Compound, Symmetry, Case, Functional, Remark, Result
diffusion of the B interstitial or interstitialcy along the Σ9 (221)[1-10] symmetric tilt grain boundary in diamond-cubic Si, -, in the 0 charge state, DFT (r2SCAN), "not checked against measurements; a filled level lies in the conduction band, so the defect's own charge may not be the cell's", "lowest activation energy for migration along the boundary minus that in the bulk 0.81 eV; migration barrier in the easiest direction minus the bulk's, plus the segregation energy -0.22 eV"
"fluorinated monoclinic HfO2(001) with 7.6 bridging F per nm², then modified by replacing O with 2 F at 0.9 per nm²", -, "recoil ejection of HfF4 from the surface, whole-group outward normal kick of HfF4 (shared ligands counted), surface bonds 3 Hf-O + 3 F-Hf, Hf depth 1.70 Å below the highest atom, 1.06 nm² cell at 0 K", DFT (r2SCAN), -, mean d_Hf-O to the surface prior to the kick 2.19 angstrom; mean d_F-Hf to the surface prior to the kick 2.07 angstrom; average intra-group Hf-F bond length before the kick 2.04 angstrom; sum of Bader charges over the group's atoms prior to recoil -0.13 e; Bader effective charge of the struck hafnium atom before momentum transfer 2.74 e; mean Bader charge on the bonded Hf neighbors before the kick 2.68 e
α-cristobalite SiO2(101) with 4.9 Q³ silanols/nm², -, "O atom (in C5CrO5; bonded to C; accepting an H bond from O; one of 4 alike) of the adsorbed product of the step Cr(CO)6 → Cr(CO)5* + CO, adsorbed at a surface density of 0.61 × 10¹⁴ per cm²", PBEsol ΔSCF on r2SCAN+rVV10 geometries, not checked against measurements; the product may have lower forms, ΔBE(O 1s) vs. O bonded to C in Cr(CO)6(g) -1.09 eV
the reaction Ru(PhEt)(chd)* → Ru(cyclo[C(CH2CH2)CHCHCHCHCH])(chd)* + H* on Ru(10-15) precovered with 5.9 CO per nm², -, "1.69 nm² cell, PhEt: ethylbenzene, chd: 1,3-cyclohexadiene", RPBE//rev-vdW-DF2, "a bond is so stretched that an adsorbate may be little more than its pieces; an adsorbate's ring lies on the surface, and has nearly left its metal; the reactant is unbound in this method, so this means little", activation energy (E_a) relative to the adsorbed reactant state 1.08 eV
Ru2Al3, I4/mmm, "lithium at the aluminum position, most favorable crystallographically distinct site, rich conditions limited only by the pure elements or spontaneous vacancies, no other intermetallics or compounds included", optB86b-vdW on r2SCAN geometries, not checked against measurements, dissolution energy of Li from bulk Li (Ru-rich) 0.30 eV; dissolution energy of Li from bulk Li (Al-rich) 1.41 eV
chlorine loss from adsorbed SiCl4 (SiCl4* → SiCl3* + Cl*) on the Si-terminated C54-TiSi2(111) slab carrying 3.7 preadsorbed CH3CH(CH3)O/nm², -, surface cell area 1.36 nm², RPBE//rev-vdW-DF2, "the surface itself rearranges; the barrier may be too low, as DFT didn't follow the whole path", E_TS relative to the gas-phase reactant 1.32 eV
interstitial Ni in amorphous MgSiO3, -, "total charge +2, E_F halfway between the band edges, sample mean over cells with the metal at each cell's lowest-energy site", DFT (r2SCAN), not checked against measurements; a learned potential made the glass; the glass settled further in some cells, E_sol vs. bulk Ni 1.84 eV; solution energy with a gas-phase Ni atom as reference -2.75 eV
rhombohedral Bi2Te3, -, magnesium at an interstitial site, hybrid DFT (HSE06), a further charge may be stable; a lower state may be missing; this method missed its lab check, highest stable charge state 2 e; lower limit of the stable charge states 0.00 e
clean GaSb(110), -, "reaction SiH4(g) → SiH3* + H* (dissociative adsorption; SiH3 goes to the Ga atom and H to the Sb atom) at two bonded surface atoms (bare Ga and bare Sb), 1.58 nm² cell", ωB97M-V//r2SCAN+rVV10, r2SCAN+rVV10 missed its lab check on barriers, "surface reaction barrier from the adsorbed reactant, E_act 1.47 eV; E_TS − E(separated reactants) 1.09 eV; reverse barrier height E_b,rev 0.92 eV; maximum uphill energy along the reaction pathway, from any state to any later one 1.47 eV"
hafnon (HfSiO4), -, "fluorine–vacancy complex (F_O–V_Hf), charge -1, atom: O with 1 O at 1.49 Å and 1 Si at 1.70 Å, 1.9 Å from the defect", HSE06 ΔSCF on r2SCAN geometries, such values missed their lab check, ΔE_B(O 1s) relative to the perfect crystal 1.87 eV
"bare θ-TaN(0001), ending in Ta", -, "surface Ta atom (bonded to H and 3 N, and to O of the adsorbate; level with the adsorbate-free surface's top heavy atom; one of 2 alike) beside reacted MeOH (split into CH3O (on Ta) and H (on Ta)), coverage 1.12 per nm²", r2SCAN ΔSCF on r2SCAN+rVV10 geometries, "its lab check passed, but had no case like this; the surface is metastable, as it has a lower form; its calibration, in a metal, may not carry over; other products may be lower", "binding energy of the Ta 4f7/2 photoemission line (zero at the Fermi level, calibrated using one measured line) 23.04 eV"
ZnO (space group P63mc) with 1.39% I occupancy of the O sites (5.9×10²⁰ I atoms per cm³), -, "periodic dopants in charge state q = 0, undoped lattice parameters from r2SCAN, w/o SOC", LAK on r2SCAN geometries, the same calculation in HSE06 missed its lab check, "calculated shift in band-gap energy when the undoped host is given as many electrons, balanced by a uniform positive background charge -0.004 eV; increase in the absorption threshold energy on adding the same number of electrons to the undoped host in jellium 0.920 eV; optical effective mass for the same electron doping modelled by a uniform neutralising background instead of dopants 0.398 m₀; unscreened Drude plasma energy with the dopants replaced by jellium at the same free-electron density 1.43 eV"